Calculated properties

r2SCAN+rVV10 predicts that N2 adsorbed on fluorinated bixbyite Y2O3(111), with 3.1 bridging F per nm² (coverage 0.52 per nm², intact) has a closest bonding distance of adsorbate N to surface Y of 2.73 Å and a largest change in d(N–N) from the free to the adsorbed molecule of 0.000 Å.